Computed values

According to ωB97X-D3(BJ), an intermediate of the gas-phase ligand exchange V(N(CH3)2)4 + AlH3 → VH(N(CH3)2)3 + AlH2(N(CH3)2) (doublet intermediate bearing both the old and the new bond) has a V-N distance (bond that the reaction breaks) of 2.06 Å, a V-N Mayer bond order (bond that the reaction breaks) of 0.55, a Al-H distance (bond that the reaction breaks) of 1.65 Å, a Al-H Mayer bond order (bond that the reaction breaks) of 0.62, a V-H distance (bond that the reaction forms) of 1.96 Å and a V-H Mayer bond order (bond that the reaction forms) of 0.33.